Simulation summary

hexagonal gold monofluoride (AuF) in No. 194 | r²SCAN | formation enthalpy -0.44 eV atom⁻¹
cubic Cl3KSiSr3 in No. 221 | r2SCAN+rVV10 | formation enthalpy -1.85 eV atom⁻¹
tetragonal SnTeZr in No. 129 | r2SCAN+rVV10 | formation enthalpy -0.82 eV atom⁻¹
LaLuS3 in Pnma | r²SCAN | formation enthalpy -2.44 eV atom⁻¹
tetragonal AgLiMg2 in No. 123 | r²SCAN | formation enthalpy -0.15 eV atom⁻¹
tetragonal Nb2Pd in No. 139 | r²SCAN | formation enthalpy -0.01 eV atom⁻¹
hexagonal Ba2CdCl6 in No. 189 | r2SCAN+rVV10 | formation enthalpy -2.42 eV atom⁻¹
cubic Li2MgZn in No. 216 | GGA-PBEsol | formation enthalpy -0.11 eV atom⁻¹
rhombohedral zirconium nitride fluoride (ZrNF) in No. 166 | r2SCAN+D4 | formation enthalpy -2.76 eV atom⁻¹
rhombohedral MgN2Nb in No. 166 | r²SCAN | formation enthalpy -1.22 eV atom⁻¹
rhombohedral CuLiS in No. 166 | HSE | formation enthalpy -0.87 eV atom⁻¹
monoclinic MgNd2O6Pt in No. 14 | r²SCAN | formation enthalpy -2.71 eV atom⁻¹
cubic diruthenium phosphide (Ru2P) in No. 225 | GGA-PBEsol | formation enthalpy -0.34 eV atom⁻¹
hexagonal BaIn9Ir2 in No. 191 | GGA-PBEsol | formation enthalpy -0.29 eV atom⁻¹
monoclinic F3KNNb in No. 9, treated as non-magnetic | r2SCAN+rVV10 | formation enthalpy -2.63 eV atom⁻¹
BaPb3Cl8 in Pm | r2SCAN+rVV10 | formation enthalpy -1.85 eV atom⁻¹